Simulation summary

Cd2BeO3 [Cmc21] / r2SCAN / stiffness matrix element C44 55.5 GPa / stiffness matrix element C55 43.1 GPa / stiffness matrix element C66 32.0 GPa